Calculated properties

surface reaction CH4(a) → CH3(a) + H(a) on Ir(211) at a pre-existing CH3 coverage of 8.2 nm⁻², A = 1.09 nm²
functional: rev-vdW-DF2
remark: this method missed its lab check on clean surfaces' barriers; the barrier may be too high, as the path starts above the reactants' lowest state
energy barrier for the surface reaction from the adsorbed initial state: 1.31 eV
reverse activation energy relative to the separately adsorbed products: 0.59 eV
transition-state energy referenced to the vapour-phase reactant: 1.17 eV
change in apparent activation energy relative to the clean surface, both measured from the gas phase: 1.16 eV

wurtzite GaN (space group P63mc), Ge on Ga's site next to interstitial F, charge +1, spin 1/2, about C1 symmetry, nucleus: Ga with 4 N at 1.94 to 2.00 Å, 1.94 Å from the atom with the most spin
functional: DD-PBE0 on HSE06 geometries
remark: this charge is never the stable one; the isotropic part lacks core polarization
gallium-69 contact hyperfine constant: -71.8 MHz
⁶⁹Ga anisotropic hyperfine parameter b (A∥ = a + 2b): -1.63 MHz

gaseous B(allyl)Cl2, name: (allyl)dichloroborane
functional: G0W0@ωB97X-D3(BJ)//ωB97X-D3(BJ)
ionization energy of occupied level 13, counted from the highest, degenerate levels grouped: 19.1 eV

amorphous indium zinc oxide with an atomic In:Zn ratio of 1:1, O atom (bonded to 2 In and 1 Zn; to 3 In and 1 Zn without the defect; 3.95 Å from the defect) at an O vacancy with one H 2.0 Å away (charge -1; as H on metal; the missing O was bonded to 3 In and 1 Zn; the metals nearest to the vacant site are Zn at 1.5 Å, In at 2.0 Å, In at 2.3 Å, In at 2.8 Å and In at 3.0 Å)
functional: HSE06 on r2SCAN geometries
remark: such values missed their lab check; a learned potential made the glass; it may ionize in a larger cell; metals trap two of the electrons, and in HSE06 such forms are almost never as stable as charge +1
¹⁷O QCC (C_Q): 5.08 MHz

amorphous InGaZnO_x (In/Ga/Zn molar ratio 3/2/1), In atom (bonded to 5 O; 3.20 Å from the defect) at an O vacancy (charge +2; the missing O was bonded to 2 In, 1 Ga and 1 Zn; nearest metals In at 2.5 Å, Zn at 2.5 Å, In at 2.6 Å, Ga at 3.1 Å and Ga at 3.1 Å)
functional: HSE06 on r2SCAN geometries
remark: such values missed their lab check, which had only other elements; a learned potential made the glass
¹¹⁵In nuclear quadrupole coupling constant (C_Q): -162 MHz

amorphous organosilicate dielectric (SiCOH) averaging 0.33 methyl groups per silicon atom (simulated as Si30C10O55H30), reaction Si-CH3 + HBr → Si-Br + CH4 of one molecule with one Si-CH3 bond, scission of one 1.84 Å bond chosen for its low-energy product, with 3 O and 1 C around the attacked silicon and 3 H and 1 Si around the leaving carbon, whose other bonds lie 111°, 111° and 111° from it
functional: r2SCAN+rVV10
remark: the glass is a bond-switching model
ZPE(pre-reaction complex) − ZPE(free molecule) − ZPE(empty glass): 0.04 eV
ZPE(TS) − ZPE(free gas) − ZPE(empty glass): 0.09 eV
zero-point contribution to the reaction energy (referenced to the isolated molecule and the empty glass, by-product in the gas phase): 0.08 eV

Ni_Al at the Σ3 (112)[1-10] STGB in L1₂ Al3Sc, 1.22 solute atoms/nm²
functional: LAK + Landauer transport
remark: the same calculation in r2SCAN missed its lab check on pure metals' clean boundaries; may not be converged
RA_doped − RA_clean: 0.32 fΩ m²
resistance-area product: 2.10 fΩ m²
average reflection probability R: 54.0 %
specific Landauer conductance (per unit area): 0.2577 ×10¹⁵ S/m²

unpassivated (010) face of β-Ga2O3, ordered monolayer of the carboxylic acid C9H18O2 (R-COOH → RCOO* + H*, R = octyl, H* on a surface anion), coverage 1.46 molecules nm⁻², 1 per surface cell
functional: rev-vdW-DF2
remark: this kind of calculation missed its lab check; such changes were mostly too negative
work function shift ΔΦ on coating (vacuum-level step, excluding band bending): -1.28 eV

gaseous B(vinyl)3, name: trivinylborane
functional: G0W0@ωB97X-D3(BJ)//ωB97X-D3(BJ)
ionization energy of occupied level 1, counted from the highest, degenerate levels grouped: 10.0 eV
ionization energy of occupied level 2, counted from the highest, degenerate levels grouped: 11.2 eV
ionization energy of occupied level 3, counted from the highest, degenerate levels grouped: 11.2 eV
ionization energy of occupied level 4, counted from the highest, degenerate levels grouped: 13.5 eV
ionization energy of occupied level 5, counted from the highest, degenerate levels grouped: 13.8 eV
ionization energy of occupied level 6, counted from the highest, degenerate levels grouped: 14.5 eV

dissociation of adsorbed CHC(C)NH into adsorbed CHC(C)N and H on the Co/Si-terminated CoSi2(110) surface
functional: harmonic transition-state theory on RPBE//rev-vdW-DF2
log10 of the forward rate coefficient in s⁻¹ at 200 °C: 3.0
log10 of the forward rate coefficient in s⁻¹ at 300 °C: 4.8
log10 of the forward rate coefficient in s⁻¹ at 400 °C: 6.1
log₁₀(k_−1/s⁻¹), reverse step, per site with θ = 1 for each reacting adsorbate, T = 300 °C: 5.4

cyclo[CH(SiCl3)CHCHCHCH](ad) → C5H5(ad) + SiCl3(ad) reaction on the Si termination of HfSi(210) (unit cell with b < c < a)
functional: rev-vdW-DF2
remark: not checked against measurements
reaction energy with each species adsorbed separately: -2.14 eV

α-cristobalite SiO2(101) surface with 2.4 OSi(CH3)3 and 2.4 OH groups per nm², surface C atom (bonded to 3 H, and to C of the adsorbate; 1.3 Å below the adsorbate-free surface's top heavy atom) beside reacted trifluoroacetylacetone (enol) (turned into C6H8F3O2 (with CH3 from the slab, on Si)), areal coverage of 0.61 per square nanometer
functional: HSE06 ΔSCF on r2SCAN+rVV10 geometries
remark: its lab check passed, but had no case like this; one of several forms of this termination; other products may be lower
C 1s core-level binding energy (CLBE, from the surface's pre-adsorption vacuum level, aligned to one measured peak): 289.40 eV